Calculations on a Pb dopant on a C site in zinc-blende CSi (charge +3, 3 unpaired electrons, no free-carrier scattering, 1e20 defects/cm³) with PBEsol (partly with r2SCAN force constants) + T-matrix and Boltzmann transport (remark: the same calculation in r2SCAN missed its lab check on dopants that give free carriers; the defect's scattering is probably a little low; leaves out scattering by the defect's spin or reorientation; from a small supercell, whose images affect the defect strongly) yield a mean phonon relaxation rate due to defect scattering at 2 THz of 97 ns⁻¹, a mean phonon relaxation rate due to defect scattering at 3 THz of 50 ns⁻¹, a mean phonon relaxation rate due to defect scattering at 4 THz of 24 ns⁻¹, a mean phonon relaxation rate due to defect scattering at 6 THz of 52 ns⁻¹, a mean phonon relaxation rate due to defect scattering at 8 THz of 160 ns⁻¹ and a mean phonon relaxation rate due to defect scattering at 12 THz of 180 ns⁻¹.